First-principles data

r²SCAN+rVV10 gives TlIBr [I4/mmm, tetragonal] a mean Bader effective charge Q_B of Tl of 0.68 e, a mean Bader effective charge Q_B of I of -0.08 e and a mean Bader effective charge Q_B of Br of -0.59 e.